rVV10 run on Co3O4 [Fd-3m] finished: formation energy = -1.2 eV/atom [experiment: formation enthalpy -892 kJ/mol (cubic)]
revTPSS run on cubic pyrochlore Cd2Re2O7 finished: formation energy = -1.3 eV/atom